Calculated properties

dissociative electron ionisation of isolated CH$_2$FCH$_2$F to CH$_2$FCH$_2$⁺ + F + 2e⁻ (cation rearranged), parent molecule: 1,2-difluoroethane | CCSD(T)//ωB97X-D3(BJ) | thermochemical threshold E$_{th}$(0 K): 12.50 eV